Computed values

monoclinic hafnium oxide, Sn(Hf)–Ba(Hf) complex, charge -1, spin 1/2, about C1 symmetry, nucleus: Ba with 8 O at 2.38 to 3.21 Å, part of the defect, 4.43 Å from the atom with the most spin by r2SCAN on HSE06 geometries -> quadrupole coupling eQVzz/h of ¹³⁷Ba -120 MHz, net spin on the atom (in its Voronoi cell) 0.021 electrons